First-principles data

Ba1 F8 Sn2 V1 (No. 2) by r2SCAN+U (remark: without LO-TO splitting) => highest-frequency Γ mode without LO–TO splitting 470 cm⁻¹
H5 O8 P2 Rb1 (No. 15) by r2SCAN (remark: has imaginary modes; without LO-TO splitting) => highest-frequency Γ mode without LO–TO splitting 3101 cm⁻¹
Ag2 Ge1 Hg1 S3 Se1 (No. 8) by r2SCAN (remark: without LO-TO splitting) => highest-frequency Γ mode without LO–TO splitting 367 cm⁻¹
Br1 Cl3 K2 Pd1 (No. 38) by r2SCAN+rVV10 (remark: without LO-TO splitting) => highest-frequency Γ mode without LO–TO splitting 325 cm⁻¹